DFT results

| Formula | System | Method | Remark | Core-level Pd 3d5/2 binding energy (from the Fermi level, calibrated to one measured line) [eV] | Core-level Pd 3d5/2 binding-energy shift (relative to the substrate's own line) [eV] | Initial-state part of the Pd 3d5/2 shift (relative to the substrate's own line) [eV] | Final-state (screening) part of the Pd 3d5/2 shift (relative to the substrate's own line) [eV] |
|---|---|---|---|---|---|---|---|
| bare Pd(111) slab | surface Pd atom (bonded to H and 9 Pd; level with the adsorbate-free surface's top heavy atom; one of 6 alike) beside reacted AsH3 (split into As (on Pd) and 3 × H (on Pd)), surface coverage 0.95 nm⁻² | r2SCAN ΔSCF on r2SCAN+rVV10 geometries | its lab check passed, but had no case like this; other products may be lower | 335.11 | 0.02 | -0.27 | 0.29 |